Calculated properties

Al1 N1, substitutional Cd on the Al site (Cd_Al), charge +1, spin 1, about C1 symmetry, nucleus: N with 3 Al at 1.85 to 1.90 Å and 1 Cd at 2.11 Å, 3.47 Å from the atom with the most spin
functional: r2SCAN on HSE06 geometries
remark: in a test radical the isotropic part was over 25% off the all-electron value
a_iso(¹⁴N): 6.74 MHz
¹⁴N anisotropic hyperfine constant b (A∥ = a + 2b): 6.11 MHz

Ga1 N1, substitutional Mn on the Ga site next to substitutional B on the Ga site (Mn_Ga–B_Ga), charge +1, spin 3/2, about C1 symmetry, nucleus: N with 1 Mn at 1.88 Å and 3 Ga at 2.00 to 2.01 Å, 1.88 Å from the atom with the most spin
functional: HSE06
a_iso(¹⁴N): -3.98 MHz
¹⁴N anisotropic hyperfine constant b (A∥ = a + 2b): -2.57 MHz
CQ(¹⁴N): 1.50 MHz
quadrupolar asymmetry parameter ηQ: 0.25
integrated spin magnetization in the atom's Voronoi volume: -0.107 electrons
site-projected net spin of s character (PAW sphere): -0.006 electrons